When monoclinic Zn$_2$HfO$_4$ [C2/m] is calculated with DFT-r2SCAN, the formation energy is -2.50 eV/atom.

We ran r2SCAN+rVV10 on the (211) surface of K2MgGeTe4 [I-42m] (remark: may be polar) and found that its surface energy is 0.41 J/m2.

When the (30-2) surface of Nb2V3Si4 [P21/c] is calculated with DFT-r2SCAN, the work function is 4.31 eV.

We ran DFT-r2SCAN on Al8Fe4Ce [I4/mmm, no. 139] and found that its computed band gap is 0.00 eV.

When triclinic Bi$_{24}$B$_2$O$_{39}$ [P1] is calculated with r2SCANh, the magnetic moment is 0.00 μB/atom.

When La3Al2 [P42/mnm] is calculated with DFT-r2SCAN (remark: the magnetic order is undecided), the largest atomic moment is 0.46 μB, the magnetisation is 0.00 T, the size of the spin polarisation at Fermi level is 0.00 % and the lead of parallel spins over the best other order is -1 meV per magnetic atom.

We ran DFT-r2SCAN on an orthorhombic Au$_2$GeO$_3$(110) slab [Cmc2$_1$] and found that its surface energy is 0.50 J/m2.

When orthorhombic Sc$_2$SbS [Pnma] is calculated with DFT-r2SCAN, the formation energy is -1.63 eV/atom.

When tetragonal Sc$_5$ZrCo$_4$ [P4/mmm] is calculated with DFT-r2SCAN, the largest atomic moment is 1.23 μB, the magnetisation is 0.00 T, the size of the spin polarisation at Fermi level is 0.00 % and the lead of parallel spins over the best other order is -5 meV per magnetic atom.

When hexagonal CdWN$_2$ [P6$_3$/mmc] is calculated with DFT-r2SCAN, the density is 11.89 g/cm³, the energy above competing phases is 171 meV/atom, the cohesive energy is 4.84 eV/atom and the states at Fermi level is 0.10 per eV per atom.

When triclinic Hg$_5$O$_2$F$_5$ [P$\bar{1}$] is calculated with r2SCAN+rVV10, the computed least direct gap is 1.16 eV.

When monoclinic GaPSe$_2$S$_2$ [C2] (gap: HSE06) is calculated with the Bethe-Salpeter equation (on r2SCAN's bands), the binding energy of the lowest singlet exciton by the Bethe-Salpeter equation is 0.285 eV, the separation of the lowest singlet from the first that isn't dark is 231 meV and the height of the lowest singlet exciton above the lowest triplet is 231.9 meV.